Si DB with three C nearest neighbours near the interface of SiO2/4H-SiC, polar faces, 0.8 Å into the 4H-SiC from interface 1, the Si face, (0001), of 4H-SiC against SiO2, total charge 0, reaction: Si• + HCl → Si-Cl + H by HSE (remark: one path at one site in one model; the released atom ends up bonded, not free; an end point may not be fully relaxed; the reactants have a lower arrangement; not checked against measurements) => initial-state energy relative to the isolated neutral dangling bond and gas-phase HCl 0.81 eV
SiO2 on Si0.75Ge0.25(001) strained to the silicon lattice, Si dangling bond (backed by two Si and one Ge, a model of the Pb1 centre) near the interface, 1.0 Å into the Si0.75Ge0.25 from interface 1, total charge 0, reaction: Si• + HCl → Si-Cl + H by RPBE (remark: one path at one site in one model; not checked against measurements) => initial-state energy relative to the isolated neutral dangling bond and gas-phase HCl 0.65 eV, final-state energy relative to the isolated neutral dangling bond and gas-phase HCl 2.13 eV, reaction energy from isolated reactants to isolated products 2.02 eV